Simulation summary

Task: estimate the HSE06 on r2SCAN geometries result for a Zn atom (bonded to 4 O at 1.91 to 2.02 Å) (the higher in coupling of 2 such) in low-density a-InGaZnO4 (ρ = 5.24 g/cm³) (defect-free, quenched sample 7) (remark: such values missed their lab check; a learned potential made the glass).
Answer: electric quadrupole interaction constant C_Q(⁶⁷Zn) 15.7 MHz